[LAK on r2SCAN geometries] monoclinic β-Ga2O3 (C2/m) with 4.17% of the Ga atoms replaced by Mn (1.6×10²¹ cm⁻³), periodic array of neutral dopants, site beside 6 O, at the undoped r2SCAN lattice, site symmetry m, no spin-orbit coupling (remark: not checked against measurements; another form is close in energy, and other methods may prefer it): calculated mean energy of the second-lowest majority-spin Mn d level in the gap (above the valence band edge) = 2.81 eV, calculated bottom of the second-lowest majority-spin Mn d level in the gap (above the valence band edge) = 2.74 eV, calculated top of the second-lowest majority-spin Mn d level in the gap (above the valence band edge) = 2.86 eV, filling of the second-lowest majority-spin Mn d level in the gap = 0.0 %, share on Mn of the second-lowest majority-spin Mn d level in the gap = 66 %